DFT results

AlCdPt<sub>6</sub> [No. 123], same cell size and shape as Pt<sub>6</sub>InAl by r²SCAN → mean nearest-neighbor separation 2.742 Å, avg. NN distance at the Cd site (12 neighbors) 2.849 Å
O<sub>7</sub>PbTi<sub>2</sub>Zr [No. 11], same cell size and shape as PbHf<sub>2</sub>ZrO<sub>7</sub> by HSE06 → mean nearest-neighbor separation 1.946 Å, avg. NN distance at the Ti site (6 neighbors) 2.082 Å